Computed values

Q: What does HSEsol give for a sheet of BiSbSTe₂ (remark: doubtful)?
A: The conduction band minimum below the vacuum level is 4.0 eV.

Task: estimate the PBE+D3(BJ) result for a sheet of TiPI [P3m1, #156] (3L).
Answer: cleavage energy 0.7 J m⁻²

Task: estimate the PBE0@PBE result for the (001) surface of HfMoN2O2 [C2/m] (13.0 Å film).
Answer: theoretical Eg 3.2 eV

Task: estimate the PBEsol result for the (100) surface of Ta5MoC6 [C2/m] (14.1 Å film).
Answer: theoretical Eg 0.0 eV

Q: What does revPBE give for the (010) surface of Si3Ge [Cc] (6.7 Å film, hydrogen-capped)?
A: The E_vac − E_VBM is 4.2 eV.

Q: What does r2SCAN+D3(BJ) give for a sheet of Mo₃S₄SeTe [Cm, #8] (2L)?
A: The cleavage energy is 0.5 J m⁻².

Task: estimate the PBE result for a neutral Te-on-Cd antisite in MgCd2STe2 [I-4m2] (30-atom cell).
Answer: mean radial displacement of the defect's first coordination shell (positive outward) 0.121 angstrom and greatest distance moved by any host atom 0.356 angstrom

Q: What does AM05 give for Ta₃SbO₁₀ [Pm, #6]?
A: The theoretical widest band gap in the vicinity of the Fermi level is 1.685 eV and the theoretical ε(lowest unoccupied) − ε(highest occupied) is 1.685 eV.

Q: What does LAK give for half-Heusler ScAuSn (remark: doubtful: it includes the strain energy of another functional's geometry)?
A: The E_f is -0.7 eV/atom.

Task: estimate the PBE result for the (010) surface of Ni2GeSi [P21/m] (5.1 Å film).
Answer: average nearest-neighbour interatomic distance 2.279 angstrom, film thickness (nucleus to nucleus) 3.418 angstrom and shortest interatomic distance d_min 2.251 angstrom

Q: What does PBEsol give for vanadium replacing Ti in TiSi₂TaC₄ [P3m1, #156] (1/4 substitution) (remark: doubtful: it includes the strain energy of another functional's geometry)?
A: The substitutional energy is 0.7 eV.

Task: estimate the PW91 result for F replacing N (F(N)) (next to 2 Hf and 4 Zr) in HfZr₅N₆ [C2/m, #12] (16.7% F substitution).
Answer: D(E) averaged from about 0.4 eV below to about 0.4 eV above EF 0.369 states/eV per atom

Task: estimate the r2SCAN+rVV10 result for As replacing S (As(S)) (site 3 of 4) in Sb₄S₄BrI₃ [Pm, #6] (1/8 substitution).
Answer: max. atomic spin moment ms 0.180 μB

Task: estimate the PBEsol result for P replacing O (P(O)) (site 2 of 4) in LaYNb₂O₈ [C2, #5] (6.25% P substitution).
Answer: unit-cell parameter a 7.243 angstrom, b lattice parameter 11.25 angstrom, c lattice constant 5.242 angstrom, d_avg (doped site to nearest atom) 2.296 angstrom and relative change in volume per atom 4.904 %

Task: estimate the PBEsol result for the (10-11) surface of α-Ga2O3 [R-3c] (8.3 Å film).
Answer: surface formation energy 1.4 J m⁻²

Task: estimate the r2SCAN+SOC result for a neutral Mo vacancy in WMoO2S2 [P-6m2] (24-atom cell) (remark: doubtful: the average over energy may be far from the value at the Fermi level itself, and can even change the other way).
Answer: D(E) averaged from about 0.4 eV below to about 0.4 eV above EF 0.098 states/eV per atom

Task: estimate the PET-OMat-S (machine-learned potential) result for CdSbS₂Cl(001) surface [Pnma, #62] (film 19.2 angstroms in thickness).
Answer: surface formation energy 0.2 J m⁻²

Q: What does r2SCAN give for the (100) surface of VW3Ge2Si6 [C2/m] (11.8 Å film)?
A: The surface formation energy is 2.2 J m⁻².

Q: What does MACE-MPA-0+D3(BJ) (machine-learned potential) give for SnPtSSe₃ [Pm, #6]?
A: The bulk modulus is 43 GPa.

Q: What does PBEsol give for the (010) surface of lautite (CuAsS) [Pnma] (3.8 Å film)?
A: The conduction band minimum below the vacuum level is 5.0 eV.

Q: What does WC give for Li₄Mg(100) surface [C2/m, #12] (film 20.5 angstroms in thickness) (remark: doubtful: it includes the strain energy of another functional's geometry)?
A: The surface formation energy is 0.6 J m⁻².

Task: estimate the PBE0@PBE result for the (110) surface of H4NBr [P-43m] (14.0 Å film).
Answer: theoretical Eg^dir 5.689 eV

Q: What does PBEsol give for CdGePAs(112̄0) surface [R3m, #160] (film 4.1 angstroms in thickness)?
A: The E_vac − E_VBM is 5.5 eV.

Q: What does SevenNet-0 (machine-learned potential) give for Li₅Mg [P6̄2m, #189]?
A: The volume per atom is 20 Å3/atom.